Q: What does PET-OMat-S (machine-learned potential) give for Al7NiRh2Pt4 in C2/m?
A: The heat of formation is -0.9 eV/atom.

Q: What does PBEsol give for YLuK2F8 in P4/mmm?
A: The heat of formation is -3.7 eV/atom.

Q: What does SevenNet-0 (machine-learned potential) give for BAl2Sb2As in P3m1?
A: The heat of formation is 0.2 eV/atom.

Task: estimate the PET-OMat-S (machine-learned potential) result for BiAg3Se4 in Pmn2_1.
Answer: heat of formation -0.1 eV/atom

Q: What does vdW-DF-C09 give for HfZr3P4 in P-3m1 (P-3m1 order with 20% unlike pairs) (remark: doubtful: it includes the strain energy of another functional's geometry)?
A: The heat of formation is -1.5 eV/atom.

Q: What does PBEsol give for Pt2IrTi3Si3 in P3m1?
A: The heat of formation is -0.6 eV/atom.

Q: What does TM give for Pb3P2O8 in C2/m (remark: doubtful: it includes the strain energy of another functional's geometry)?
A: The heat of formation is -2.0 eV/atom.
Experimentally, Pb3P2O8 (C2/c) has a formation enthalpy of -620.3 kcal/mol, or -2.069 eV/atom (single crystal, 298 K).

Q: What does PBEsol give for Pt2TaS4Te2 in C2/m?
A: The heat of formation is -0.4 eV/atom.

Q: What does PET-OMat-S (machine-learned potential) give for FeTe3 in P2_1/m (remark: doubtful: it includes the strain energy of another functional's geometry)?
A: The heat of formation is 0.0 eV/atom.

Task: estimate the r2SCAN result for HfCrIr2 in P2/m (remark: doubtful: it includes the strain energy of another functional's geometry).
Answer: heat of formation -0.5 eV/atom

Q: What does r2SCAN give for AlAuV4C2 in P-6m2?
A: The heat of formation is -0.5 eV/atom.

Task: estimate the PBEsol result for ordered CsLaTe0.5Se1.5 in P3m1.
Answer: heat of formation -1.7 eV/atom

Q: What does PET-OMat-S (machine-learned potential) give for Mn7Pd3 in C2/m?
A: The heat of formation is 0.0 eV/atom.

Q: What does optPBE-vdW give for ordered Cs0.5Li0.5Hg2Bi in P3m1 (remark: doubtful: it includes the strain energy of another functional's geometry)?
A: The heat of formation is -0.2 eV/atom.

Q: What does TM give for ordered ScP0.5Sb0.5 in P6_3/mmc?
A: The heat of formation is -1.3 eV/atom.

Task: estimate the r2SCAN result for ScIn2AlGaN5 in Cm.
Answer: heat of formation -0.8 eV/atom

Q: What does RPA@r2SCAN give for Na2TiN2 in P-3m1?
A: The heat of formation is -0.6 eV/atom.

Q: What does r2SCAN give for Ga2Pb in I4/mmm?
A: The heat of formation is 0.2 eV/atom.

Task: estimate the r2SCAN result for Ni3RuSi2 in P-6m2.
Answer: heat of formation -0.4 eV/atom

Q: What does LDA give for Mg3Pd3P4 in P-43m?
A: The heat of formation is -0.4 eV/atom.

Q: What does RPA@PBEsol give for Pd3Al in Pm-3m (remark: doubtful: it includes the strain energy of another functional's geometry)?
A: The heat of formation is -0.6 eV/atom.

Q: What does optPBE-vdW give for Ti2CoSb in P21/m?
A: The heat of formation is -0.4 eV/atom.

Q: What does SevenNet-l3i5 (machine-learned potential) give for CuNb2 in I4/mcm?
A: The heat of formation is 0.1 eV/atom.

Task: estimate the LDA result for TaMo2TiS8 in P-6m2 (remark: doubtful: it includes the strain energy of another functional's geometry).
Answer: heat of formation -1.3 eV/atom